Computed values

Within PBE, Ga1 In7 P1 Sb7 (Cm, #8) (remark: doubtful: it includes the strain energy of another functional's geometry) is found to have a ΔHf of -0.1 eV/atom.
Within PBE+D3, Ag1 B4 Na7 O10 (P1, #1) (remark: doubtful: it includes the strain energy of another functional's geometry) is found to have a ΔHf of -2.0 eV/atom.
Within rSCAN, Hf2 Nb1 Se8 Ti1 (Cmm2, #35) (remark: doubtful: it includes the strain energy of another functional's geometry) is found to have a ΔHf of -1.2 eV/atom.
Hf4NbN5 (I4/mmm) was studied in r2SCAN (remark: doubtful: it includes the strain energy of another functional's geometry), where its ΔHf equals -1.8 eV/atom.
Hf3 O8 Zr1 (C2/m, #12) was studied in PBE, where its ΔHf equals -3.5 eV/atom.
Al1 O3 Y1 (I4/mcm, #140) was studied in MACE-MPA-0 (machine-learned potential), where its ΔHf equals -3.4 eV/atom. As measured, Al1 O3 Y1 (perovskite, Pnma) has a formation enthalpy of -1813.4 kJ/mol (298 K).
Within LDA, O3 Sb1 Sr1 (Pm-3m, #221) is found to have a ΔHf of -2.3 eV/atom.
Cd5 S5 Se1 Zn1 (P3m1, #156) was studied in LDA (remark: doubtful: it includes the strain energy of another functional's geometry), where its ΔHf equals -0.7 eV/atom.
As3 In4 Sb1 (Pc, #7) was studied in PET-OMat-S (machine-learned potential), where its ΔHf equals -0.2 eV/atom.
Ba1 Ce1 Na1 O6 P1 (F-43m, #216) was studied in MACE-MPA-0 (machine-learned potential), where its ΔHf equals -2.6 eV/atom.
Within RPBE, Fe1 Mn1 Ni2 (P4/mmm, #123) is found to have a ΔHf of -0.1 eV/atom.
Within PBE, L21 ZrCu2Al is found to have a ΔHf of -0.4 eV/atom.